| Formula | Symmetry | System | Theory | Remark | Result |
|---|---|---|---|---|---|
| tetragonal KSrBr3 | P4/mbm, no. 127 | - | PBE+D3+SOC | doubtful | hole eff. mass (directional harmonic avg.) 1.181 m0 |
| NaLiI6O16 | P-4 | -0.8% biaxial strain in the (100) plane | r2SCAN+D3(BJ)-ATM | doubtful: the cells may differ in a second way, such as a distortion that only some of them made, so their differences needn't come from the stated change | hole eff. mass (directional harmonic avg.) 3.387 m0 |
| trigonal ZrSnS3Se | P3m1, no. 156 | - | rev-vdW-DF2 | - | hole eff. mass (directional harmonic avg.) 0.312 m0 |
| B2Te5 | I4/m | - | revPBE | - | hole eff. mass (directional harmonic avg.) 0.348 m0 |
| monoclinic GeSn2N4 | Pm, no. 6 | - | DFT-PBE | doubtful | hole eff. mass (directional harmonic avg.) 2.002 m0 |
| monoclinic Na2TaNbO6 | Pm, no. 6 | - | DFT (LDA) | doubtful | hole eff. mass (directional harmonic avg.) 1.585 m0 |
| tetragonal La2YAl3O9 | P4/mmm, no. 123 | +1.5% biaxial strain in the (001) plane | DFT (r2SCAN) | doubtful | hole eff. mass (directional harmonic avg.) 0.938 m0 |
| RbNaH2O2 | Pm | - | DFT-PBEsol | doubtful | hole eff. mass (directional harmonic avg.) 1.652 m0 |
| orthorhombic Mg4HfTiS8 | P2221, no. 17 | - | DFT-PBEsol | - | hole eff. mass (directional harmonic avg.) 0.710 m0 |
| monoclinic MgSc2GeO6 | P21/c, no. 14 | at 5 GPa | r2SCAN+D3(BJ) | - | hole eff. mass (directional harmonic avg.) 1.266 m0 |
| orthorhombic Na2GeO3 | Cmc21, no. 36 | +1.5% biaxial strain in the (001) plane | DFT (r2SCAN) | doubtful | hole eff. mass (directional harmonic avg.) 3.388 m0 |
| tetragonal Li4ZrTiSi2O10 | P4mm, no. 99 | -2.4% biaxial strain in the (001) plane | DFT-PBEsol | - | hole eff. mass (directional harmonic avg.) 1.592 m0; strain energy per atom 7.501 meV/atom; mean biaxial stress (tension positive) -4.803 GPa |
| monoclinic Li4ScNbN4 | P2/m, no. 10 | -1% uniaxial strain along [100] | DFT-PBEsol | - | hole eff. mass (directional harmonic avg.) 0.472 m0; strain energy per atom 0.641 meV/atom; uniaxial stress (tension positive) -1.834 GPa |
| orthorhombic Mo3WS8 | Pmm2, no. 25 | - | GLLB-SC | - | hole eff. mass (directional harmonic avg.) 0.687 m0 |
| Cs3NbO8 | I-42m | - | WC | doubtful | hole eff. mass (directional harmonic avg.) 4.857 m0 |
| LaY5Al2O12 | Cm | +3.38% shear strain between [001] and [010] | mBJ | doubtful | hole eff. mass (directional harmonic avg.) 2.304 m0 |
| tetragonal ZrHfO4 | P-4m2, no. 115 | - | LAK | doubtful | hole eff. mass (directional harmonic avg.) 1.241 m0 |
| La3ScO6 | Cm | - | BLYP+D3(BJ)-ATM | doubtful | hole eff. mass (directional harmonic avg.) 2.284 m0 |
| orthorhombic Ge3Pb5O8 | Imm2, no. 44 | - | DFT-PBEsol | - | hole eff. mass (directional harmonic avg.) 2.170 m0 |
| trigonal Ga3PAs2 | P3m1, no. 156 | - | DFT-PBEsol | - | hole eff. mass (directional harmonic avg.) 0.139 m0 |
| anatase-type SnO2 | I41/amd, no. 141 | +1.2% biaxial strain in the (001) plane | DFT-PBEsol | doubtful | hole eff. mass (directional harmonic avg.) 2.832 m0 |
| LuInTa2O8 | P2 | +3% biaxial strain in the (001) plane, other dimensions held | rSCAN | doubtful | hole eff. mass (directional harmonic avg.) 1.901 m0 |
| GaAl2N3 | P3m1 | +3% uniaxial strain along [0001] | PBE+D3 | doubtful | hole eff. mass (directional harmonic avg.) 0.557 m0 |
| monoclinic Ge4N4OS | Cm, no. 8 | -3% biaxial strain in the (001) plane, other dimensions held | DFT (LDA) | doubtful | hole eff. mass (directional harmonic avg.) 2.342 m0 |